Calculated properties

Task: estimate the r2SCAN+U+rVV10 result for tetragonal Tl4CrBr6 in No. 128.
Answer: shortest Cr–Br bond length 2.53 angstrom and shortest Tl–Br bond length 3.21 angstrom

Q: What does r²SCAN give for trigonal Ir2ZnSn2 in No. 164?
A: The shortest Ir–Zn bond length is 2.68 angstrom and the shortest Ir–Sn bond length is 2.69 angstrom.

Task: estimate the r²SCAN result for Ba2Ge5Si3O18 in P-6.
Answer: shortest Si–O bond length 1.61 angstrom, shortest Ge–O bond length 1.73 angstrom and shortest Ba–O bond length 2.74 angstrom

Task: estimate the r²SCAN result for V5Ga4 in I4/mmm.
Answer: V–V nearest-neighbor distance 2.55 angstrom and shortest V–Ga bond length 2.58 angstrom

Task: estimate the r2SCAN+rVV10 result for tetragonal HfCuBi in No. 139.
Answer: Cu–Cu nearest-neighbor distance 2.53 angstrom, shortest Hf–Cu bond length 2.76 angstrom and Bi–Bi nearest-neighbor distance 3.16 angstrom

Q: What does r²SCAN give for orthorhombic La5ScMg6 in No. 65?
A: The shortest Sc–Mg bond length is 3.21 angstrom and the shortest La–Mg bond length is 3.32 angstrom.

Task: estimate the r2SCAN+rVV10 result for monoclinic Rb2RuCl4F2 in No. 12.
Answer: shortest Ru–F bond length 1.89 angstrom, shortest Ru–Cl bond length 2.35 angstrom and shortest Rb–F bond length 2.98 angstrom

Q: What does r²SCAN give for monoclinic Cs4Rb3AgF8 in No. 12?
A: The shortest Ag–F bond length is 2.54 angstrom, the shortest Rb–F bond length is 2.78 angstrom and the shortest Cs–F bond length is 2.87 angstrom.